DFT results

| Compound | Space group | Method | Absorption of a small sphere in water (400 to 700 nm) [μm²/μm³] | Absorption of a small sphere in water (700 to 1350 nm) [μm²/μm³] |
|---|---|---|---|---|
| hexagonal Al3PtSc3Si2 | P-62m, no. 189 | DFT (r2SCAN) | 12 | 4.5 |
| Ni5AgGa4 | P4/mmm | DFT (r2SCAN) | 26 | 6.1 |
| tetragonal ZnLa2P4 | P-4m2, no. 115 | DFT (r2SCAN) | 14 | 9.3 |
| Sr5Rh2Bi | I4/mcm | DFT (r2SCAN) | 19 | 8.2 |
| Hf2Pd3Zn2 | C2/m | DFT (r2SCAN) | 21 | 5.7 |
| trigonal Zr6O | P-31m, no. 162 | DFT (r2SCAN) | 13 | 3.9 |
| tetragonal ZnBe4Pt5 | P4/mmm, no. 123 | DFT (r2SCAN) | 18 | 5.4 |
| cubic CdRhHo4 | F-43m, no. 216 | DFT (r2SCAN) | 15 | 5.8 |
| hexagonal ZnPtTa | P-62m, no. 189 | DFT (r2SCAN) | 11 | 3.7 |
| tetragonal AgMn2Ti3 | P4/mmm, no. 123 | DFT (r2SCAN) | 8.7 | 4.0 |
| hexagonal Ir3TiY2 | P63/mmc, no. 194 | DFT (r2SCAN) | 12 | 4.5 |
| cubic CuPdMgGe | F-43m, no. 216 | DFT (r2SCAN) | 14 | 11 |